Calculated properties

Calculations on a sheet of Ga2TeS with HSE06 hybrid DFT yield a calculated widest gap in the density of states around E_F of 2.118 eV and a calculated occupied-unoccupied gap of 2.118 eV.